Computed values

Formula; Symmetry; Method; Remark; Result
Rb2Ba2Mn3TeO12; P-3m1, trigonal; r2SCAN+U; -; "modulus of rigidity (G) 17 GPa; elastic modulus (E) 48 GPa"
(0 0 1) PbCdBr4 surface; P2/c, monoclinic; r2SCAN+rVV10; perhaps lowered by a distortion; specific surface energy 0.24 J m⁻²